monoclinic HfSn2S5Se [Cm, monoclinic], at 0.5 GPa by r²SCAN+rVV10 -> electron band mass 0.89 m_0